Simulation summary

HSE run on tetragonal TaIrAl (space group I4mm) finished: θD^el = 391.1 K
HSE run on In2C3N6 (space group R32) finished: θD^el = 380.8 K